{"compound": "CuSe32Zn32(01-12) surface", "space_group": "R3m", "method": "DFT (r2SCAN)", "remark": "on the first side of (01−12), C next to Cu, H to Cu and Zn", "energy of CH4's fragments side by side in r2SCAN [eV]": 0.25}
{"compound": "KY6Si7", "space_group": "Cmcm", "method": "DFT (r2SCAN)", "bulk modulus [GPa]": 56}